First-principles data

With r2SCAN+rVV10, we obtain for AlMn<sub>2</sub>NaO<sub>6</sub> [Cmcm, No. 63] a bulk elastic modulus of 81 GPa. With r2SCAN, we obtain for LuCdGa [P63mc] a bulk elastic modulus of 77 GPa. Calculations on LiNiPdSi [F-43m, No. 216] with r2SCAN yield a bulk elastic modulus of 157 GPa. Calculations on BIr<sub>3</sub>LaPb [P6/mmm, No. 191] with r2SCAN yield a bulk elastic modulus of 181 GPa. With PBE, we obtain for CoNiSi [P-62m, No. 189] a bulk elastic modulus of 218 GPa. With r2SCAN, we obtain for BeNi<sub>3</sub>Sc<sub>2</sub> [P6<sub>3</sub>/mmc, No. 194] a bulk elastic modulus of 138 GPa. With r2SCAN, we obtain for CuGaTi [P6<sub>3</sub>/mmc, No. 194] (NM calculation) a bulk elastic modulus of 138 GPa. Calculations on CsS<sub>3</sub>Ta [Pnma, No. 62] with r2SCAN+rVV10 yield a bulk elastic modulus of 17 GPa. With r2SCAN+rVV10, we obtain for B<sub>8</sub>Ba<sub>3</sub>O<sub>16</sub>Sr [P2, No. 3] a bulk elastic modulus of 70 GPa. Calculations on GaIr [P2<sub>1</sub>3, No. 198] with PBE yield a bulk elastic modulus of 195 GPa. With PBE, we obtain for C<sub>4</sub>IrSc<sub>3</sub> [Immm, No. 71] a bulk elastic modulus of 189 GPa. With r2SCAN, we obtain for CuGeMn [Cmcm, No. 63] a bulk elastic modulus of 97 GPa. With PBE, we obtain for Rh<sub>3</sub>Y [Pm-3m, No. 221] a bulk elastic modulus of 161 GPa. With r2SCAN+rVV10, we obtain for RbKPtC2 [P3m1] a bulk elastic modulus of 44 GPa. Calculations on GeO<sub>6</sub>TeTl<sub>2</sub> [R3, No. 146] with r2SCAN yield a bulk elastic modulus of 30 GPa. Calculations on Ca3Ir2Zn2Si4 [Immm] with r2SCAN yield a bulk elastic modulus of 100 GPa. Calculations on TaNi8 [I4/mmm] with PBE yield a bulk elastic modulus of 208 GPa. Calculations on Be<sub>5</sub>LiNi [P-6m2, No. 187] with r2SCAN yield a bulk elastic modulus of 114 GPa. With r2SCAN, we obtain for Cr3SnC [Pm-3m] a bulk elastic modulus of 118 GPa. With r2SCAN, we obtain for N<sub>6</sub>PaW<sub>2</sub>Y [Imm2, No. 44] a bulk elastic modulus of 268 GPa. Calculations on BrKO<sub>4</sub>Si<sub>2</sub> [R-3m, No. 166] with r2SCAN+rVV10 yield a bulk elastic modulus of 39 GPa. Calculations on F<sub>4</sub>RbSc [P2<sub>1</sub>/m, No. 11] with r2SCAN+rVV10 yield a bulk elastic modulus of 36 GPa. Calculations on Ge<sub>4</sub>Ir<sub>4</sub>KSr [P4/mmm, No. 123] (NM calculation) with r2SCAN yield a bulk elastic modulus of 57 GPa. Calculations on sellaite (F<sub>2</sub>Mg) with r2SCAN yield a bulk elastic modulus of 105 GPa. As measured, F2Mg (P42/mnm) has a bulk modulus of 99.1 GPa.